With r2SCAN meta-GGA, we obtain for NbO2 (C2/m) a calculated band gap E_g of 0.00 eV. In experiments on NbO2 (I41/a), the band gap is 0.88 eV.

Calculations on FeSi (P21/c) (-0.8% uniaxial strain along [100]) with vdW-DF2 yield a net spin moment of 0.41 μ_B/atom. In the lab, unstrained FeSi (phase not stated) shows a saturation moment per atom of 0.1 μB (5 K, disordered alloy, per Fe atom, magnetisation measurements).

Calculations on CTe2 (Cmce, orthorhombic) (under an applied pressure of 6 GPa) with rVV10 (remark: without LO-TO splitting) yield a highest phonon wavenumber at q = 0 (without LO–TO splitting) of 955 cm^-1.

With DFT (PBEsol), we obtain for CdAlBSnO6 (R3, rhombohedral) a ΔH_f of -1.95 eV/atom.